When the aqueous cleavage of the In-Sb bond of In(OH)2(H2O)-SbH2 (a cluster model of InSb) by HBr (3 further explicit waters, etchant at 1 mol/L, its parts already together, direct path with no adduct) is calculated with r²SCAN-D4/SMD//B3LYP-D4 (remark: this method missed its lab check; the change with temperature is unreliable; a lower path may exist; the metal has fewer neighbors than in many solids, so may react far more easily than its film; the metal may hold too few waters; ωB97M-V's barriers on metals are below measured ones), the log10 of the pseudo-first-order Eyring rate constant per bond in s⁻¹ at 80 °C and 1 mol/L preassociated etchant is -6.6. When the aqueous cleavage of the Si-N bond of Si(NH2)3-NHSiH3 (a cluster model of silicon nitride) by HO2⁻ (keeping its O-O bond) (explicit solvation by 3 further H2O, 1 mol dm⁻³ etchant, by an associative mechanism) is calculated with ωB97M-V/C-PCM//B3LYP-D4 (remark: this method missed its lab check; the change with temperature is unreliable; ωB97M-V's Si-N barriers are far below those from measured etch rates), the log10 of the per-bond transition state theory rate in s⁻¹ at 80 °C in 1 M etchant is 1.1.